Calculated properties

reaction Ir(CH2CHCH2)(a) → Ir(CH2CHCH)(a) + H(a) on IrSi(011), Si termination, b < a < c axis convention | rev-vdW-DF2 (remark: this method missed its lab check; the barrier may be too low, as DFT didn't follow the whole path) | activation barrier from the adsorbed reactant 1.46 eV
reaction Al(hfac)(CH3)2* → Al(hfac)(CH3)* + CH3* on Cu(111), hfac: hexafluoroacetylacetonate | rev-vdW-DF2 (remark: this method missed its lab check) | activation barrier from the adsorbed reactant 0.58 eV | energy of the transition state relative to the gas-phase reactant -0.01 eV
dissociation of adsorbed CoHCl into adsorbed CoCl and H on the Al/Co-terminated CoAl(110) surface | r2SCAN+rVV10//rev-vdW-DF2 (remark: the same calculation in rev-vdW-DF2 missed its lab check; the energy of spin polarization is rev-vdW-DF2's; the program warned about an electronic state; may be too high, as its change with spin is borrowed; the slab's lower magnetic state isn't used) | activation barrier from the adsorbed reactant 0.05 eV
the reaction CH2C(O)CHC(CH2)O* → CH2C(O)CHC(CH)O* + H* on Mo(111) | rev-vdW-DF2 (remark: this method missed its lab check) | activation barrier from the adsorbed reactant 0.93 eV
the reaction (Cp)* → CHCHCHCHCH* on Si-terminated NiSi2(111) | r2SCAN+rVV10//rev-vdW-DF2 (remark: the same calculation in rev-vdW-DF2 missed its lab check) | activation barrier from the adsorbed reactant 1.63 eV
decomposition of surface-bound Ru(cyclo-C(CHCH3)CHCHCHCHCH) to adsorbed Ru and adsorbed cyclo-C(CHCH3)CHCHCHCHCH on ruthenium (0001) | optB88-vdW//rev-vdW-DF2 (remark: the same calculation in rev-vdW-DF2 missed its lab check) | activation barrier from the adsorbed reactant 0.36 eV
CH2C(ads) → CHC(ads) + H(ads) on Si-terminated tetragonal WSi2(112) | RPBE//rev-vdW-DF2 (remark: the surface itself rearranges) | activation barrier from the adsorbed reactant 1.09 eV
reaction Ti(CH3NCH2)(N(CH3)2)* → Ti(N(CH3)2)* + CH3NCH2* on Si-terminated TiSi(210) (axes b < c < a) | RPBE//rev-vdW-DF2 (remark: the saddle has no imaginary mode on a rigid slab) | activation barrier from the adsorbed reactant 1.26 eV
dissociation of adsorbed CH3CHCH into adsorbed CH2CHCH and H on the Al/Ir-terminated IrAl(110) surface | optB88-vdW//rev-vdW-DF2 (remark: the same calculation in rev-vdW-DF2 missed its lab check) | activation barrier from the adsorbed reactant 0.99 eV
H-loss step CHNH2* → CNH2* + H* on the ScSi(010) slab (Sc/Si-terminated, bulk cell edges c < a < b) | r2SCAN+rVV10//rev-vdW-DF2 (remark: the same calculation in rev-vdW-DF2 missed its lab check; the program warned about an electronic state) | activation barrier from the adsorbed reactant 1.00 eV
the reaction CH3NH* → CH2NH* + H* on Si-terminated MnP-type RhSi(011) (axes b < a < c) | optB88-vdW//rev-vdW-DF2 (remark: the same calculation in rev-vdW-DF2 missed its lab check) | activation barrier from the adsorbed reactant 0.91 eV
MoO2Br2* → MoOBr2* + O* on the Si-terminated Mo3Si(110) surface | optB88-vdW//rev-vdW-DF2 (remark: the same calculation in rev-vdW-DF2 missed its lab check; it probably has a faster way to split) | activation barrier from the adsorbed reactant 0.76 eV | energy of the transition state relative to the gas-phase reactant -2.59 eV
the reaction Al(CH3)3* → Al(CH3)2* + CH3* on Al/Ni-terminated NiAl(110) precovered with 1.8 (Cp) per nm², 1.64 nm² cell | RPBE//rev-vdW-DF2 | activation barrier from the adsorbed reactant 0.57 eV | energy of the transition state relative to the gas-phase reactant 0.47 eV
reaction Ti(CH3)(Cp)* → Ti(CH3)* + (Cp)* on N/Ti-terminated TiN(100) | r2SCAN+rVV10//rev-vdW-DF2 (remark: the same calculation in rev-vdW-DF2 missed its lab check; only an estimate, as no saddle converged) | activation barrier from the adsorbed reactant 2.68 eV
SiF4* → SiF3* + F* on the Si-terminated TaSi2(10-12) surface | RPBE//rev-vdW-DF2 | activation barrier from the adsorbed reactant 0.98 eV | energy of the transition state relative to the gas-phase reactant 1.06 eV
reaction Ta(N(CH3)2)5* → Ta(CH3NCH2)(N(CH3)2)4* + H* on N-terminated ε-TaN(10-11) | optB88-vdW//rev-vdW-DF2 (remark: the same calculation in rev-vdW-DF2 missed its lab check) | activation barrier from the adsorbed reactant 0.40 eV | energy of the transition state relative to the gas-phase reactant -2.44 eV